Calculated properties

crystal	symmetry	system	method	electronic density of states at the Fermi energy, N(E_F) [states/(eV atom)]
Al3Sc	Pm-3m	randomly placed P atoms on Al sites, 12.0 per 100 lattice sites, or 16% of the Al sites	LDA on PBEsol geometries	0.40